beta-Si3N4 (P63/m), Au on Si's site, charge -3, atom: Si with 4 N at 1.62 to 1.77 Å, 3.5 Å from the defect | HSE06 ΔSCF on r²SCAN geometries (remark: such values missed their lab check; the frozen core may make Si's shifts 10 to 20% too large) | Si 2p core-level binding energy shift from the defect-free crystal -2.17 eV